DFT results

With r2SCAN on HSE06 geometries, we obtain for the vacancy-vacancy pair (Va_{Ge}–Va_{O}) in rutile GeO₂ (charge -1, spin 1/2, about Cs symmetry, nucleus: Ge with 6 O at 1.87 to 1.90 Å, 1.9 Å from the atom with the most spin) (remark: the isotropic part lacks core polarization) an isotropic component of the germanium-73 hyperfine tensor of 11.6 MHz and a ⁷³Ge axial hyperfine parameter b (defined by A∥ = a + 2b) of 0.29 MHz.
With PBEsol on HSE06 geometries, we obtain for a Si interstitial (Siᵢ) in zinc-blende SiGe (an ordered alloy, charge +1, spin 1/2, about C1 symmetry, nucleus: Ge with 3 Si at 2.37 to 2.44 Å and 1 Ge at 2.49 Å, 3.5 Å from the atom with the most spin) (remark: this charge is never the stable one; sensitive to the k-mesh; the isotropic part lacks core polarization) an isotropic component of the germanium-73 hyperfine tensor of -13.3 MHz and a ⁷³Ge axial hyperfine parameter b (defined by A∥ = a + 2b) of -3.43 MHz.
With hybrid DFT (HSE06), we obtain for the vacancy-vacancy pair (Va_{Ge}–Va_{Ge}) in diamond-cubic Ge (Fd3̄m) (at the measured lattice, charge -3, spin 1/2, about C1 symmetry, nucleus: Ge with 4 Ge at 2.46 to 2.52 Å, 5.63 Å from the atom with the most spin) (remark: probably depends on the cell's size; sensitive to the k-mesh; rough, as it's sensitive to the k-mesh; the isotropic part lacks core polarization) an isotropic component of the germanium-73 hyperfine tensor of -23.2 MHz and a ⁷³Ge axial hyperfine parameter b (defined by A∥ = a + 2b) of -2.00 MHz.